First-principles data

Within HSE03, a 2D form of S$_6$TiZr$_2$ (uniaxial strain of -2.4% in the sheet plane, transverse to the shortest primitive vector) is found to have an IP of 6.39 eV.

Si$_7$Sn (space group Pm, No. 6) (biaxial ε$_∥$ = +1.5%, (100) plane) was studied in DFT (r2SCAN), where its strain energy equals 6.338 meV/atom and its average of the two in-plane principal stresses (tension taken as positive) equals 3.033 GPa.